First-principles data

MoB2O6 [Pmn21] / r2SCAN+U / net magnetic moment μ 0.00 μB/atom
SnLiF3 [R3m] / HSE06+D3 / net magnetic moment μ 0.00 μB/atom
GdMn2 [Cmcm] / r²SCAN / net magnetic moment μ 1.53 μB/atom; vs experimental value: GdMn2 (Fd-3m): saturation moment per atom = 0.933 μB
CrRb2Cl4 [I4/mmm] / r2SCAN+U (remark: the magnetic order is undecided) / net magnetic moment μ 0.57 μB/atom
CrRb3O4 [I-42m] / GGA-PBE / net magnetic moment μ 0.12 μB/atom
Mo3Li2Na5O10 [C2/m] / r²SCAN (remark: the magnetic order is undecided) / net magnetic moment μ 0.00 μB/atom
marcasite-type OsSb2 / GGA-PBE / net magnetic moment μ 0.00 μB/atom
Fe4Ni5Si3 [Imm2] / r²SCAN / net magnetic moment μ 1.03 μB/atom
Li2CO3 [P63/mcm] / r²SCAN / net magnetic moment μ 0.00 μB/atom
BiLa2LiO6 [P21/c] / GGA-PBE / net magnetic moment μ 0.00 μB/atom
Ta3Nb2S2 [I4/mmm] / r2SCAN+rVV10 / net magnetic moment μ 0.00 μB/atom
Lu2Pd4TlBi [P4/mmm] / r²SCAN / net magnetic moment μ 0.00 μB/atom
Mg3BeS4 [P-43m] / HSE / net magnetic moment μ 0.00 μB/atom
PdNa2O3 [C2/m] / r²SCAN / net magnetic moment μ 0.00 μB/atom
Hf2BiAgO6 [Pmn21] / r²SCAN / net magnetic moment μ 0.00 μB/atom
SiHTe [P64] / r²SCAN / net magnetic moment μ 0.00 μB/atom
C14 Laves phase Be2Cr / GGA-PBE / net magnetic moment μ 0.00 μB/atom
VSbO4 [I41md] / PBE+U (remark: the magnetic order is undecided) / net magnetic moment μ 0.33 μB/atom
BeH2 [I-4m2] / r²SCAN / net magnetic moment μ 0.00 μB/atom
MnCs3S4 [P-6] / r2SCAN+rVV10 / net magnetic moment μ 0.00 μB/atom
Co2(OH)3Br [R-3m] / GGA-PBE / net magnetic moment μ 0.00 μB/atom
InAgEu [Imm2] / r²SCAN / net magnetic moment μ 0.00 μB/atom
HfH [P63/mmc] / r²SCAN / net magnetic moment μ 0.00 μB/atom
PtTa4B4 [Immm] / GGA-PBE / net magnetic moment μ 0.00 μB/atom
Tl3Mg5Sm [Amm2] / r²SCAN (remark: 4f moments left out) / net magnetic moment μ 0.00 μB/atom
NaBeAs [P4/nmm] / r²SCAN / net magnetic moment μ 0.00 μB/atom
AsPH4Cl2 [Cm] / r2SCAN+D4 / net magnetic moment μ 0.00 μB/atom
MnTi6WO16 [Pmmm] / r2SCAN+U / net magnetic moment μ 0.00 μB/atom
Fe4Ni4Ge3O16 [Pm] / r²SCAN (remark: the magnetic order is undecided) / net magnetic moment μ 0.67 μB/atom
B1 BaPo / HSEsol / net magnetic moment μ 0.00 μB/atom
Al2BeSeS3 [R-3m] / GGA-PBE / net magnetic moment μ 0.00 μB/atom
Sn2AuNi2Mn2 [P-4m2] / r²SCAN / net magnetic moment μ 1.23 μB/atom